formula, symmetry, method, remark, magnetic moment [μB per atom]
Na9PdO5, #160, r2SCAN, the magnetic order is undecided, 0.07
Li4TiO4, P-43m, r2SCAN, -, 0.00